DFT results

We ran r2SCAN+rVV10 on the reaction O-H* + HfCp2Me2 → O-Hf(C5H5)2Me* + CH4 (HfCp2Me2 = bis(cyclopentadienyl)dimethylhafnium) at a full inhibitor layer of butylphosphonic acid (bound by BuPO3H2 + OH* → PC4H10O3* + H2O; 3.4 per nm²), less one molecule per cell, on amorphous SiO₂ surface bearing 4.1 OH groups per nm² (A = 1.45 nm² per cell) (remark: one patch of a glass that a learned potential made; the slab has a lower form) and found that its Bader net atomic charge of the reacting O at the saddle point is -1.52 e, its Bader net atomic charge of the reacting H at the saddle point is 0.48 e, its Bader net atomic charge of the reacting Hf at the saddle point is 2.27 e and its Bader net atomic charge of the reacting C at the saddle point is -0.41 e.